With r2SCAN with HSE06 band edges, we obtain for Al on the Zr site (Al_{Zr}) in B2K2O6Zr (space group R-3m) (remark: further charges may be stable) a transition level above valence band (0/-1) of 1.47 eV and a transition level below conduction band (0/-1) of 3.83 eV.